Calculations on HIN2Sr4 (space group R-3m, no. 166) with PBE0+SOC yield a V/N of 23.3 Å3/atom. Calculations on MgGeAs2 (space group I-42d) (at 4.5 GPa) with Hartree-Fock yield a V/N of 24.0 Å3/atom.